Within r2SCAN, monoclinic Tl2Y2S3O (space group Pm, no. 6) is found to have a Tl-site bond distance averaged over the first neighbor shell of 3.113 Å.